Computed values

Crystal; Space group; Case; Method; Remark; Result
MgPt2Al; I4/mmm, tetragonal; (100)-oriented surface, 10.2-Å-thick slab; r2SCAN meta-GGA; -; WF 4.48 eV
CaIrO3; Cmcm; (110) surface, 9.0 Å film; MACE-MPA-0 (machine-learned potential); -; surface energy σ 1.46 J/m²
Sn3PtS7Te; R3m, rhombohedral; Cr dopant on a Pt site, 1/4 substitution; DFT (PBEsol); -; "total spin moment ms of the cell 2.022 μ_B; largest on-site spin moment 2.473 μ_B"
WReS2Se2; Cm, monoclinic; 2D form, 2-layer stack; MS-B86bl; -; density of electronic states g(E) within roughly 0.2 eV on either side of the Fermi level 0.456 states/eV per atom
As2Se3; -; sheet; r2SCAN meta-GGA; -; "unit-cell parameter a 3.774 Å; vertical distance between the top and bottom atoms 6.428 Å"
TaPO5; P4/nmm; -; mBJ; -; computed band gap Eg 5.17 eV
Sc2O2ClBr; Pmm2, orthorhombic; 2D form, 3-layer stack; r2SCAN+D3(BJ)-ATM; -; me* 1.17 m_e
Li3RuO4; P2/c, monoclinic; neutral Li-site vacancy (site 2 of 3), calculated in a cell of 32 atoms; DFT (PBEsol); doubtful: the moment doesn't fit the electron count, so bands are partly filled on this k-mesh; "total spin moment ms of the cell 0.655 μ_B; largest on-site spin moment 1.288 μ_B"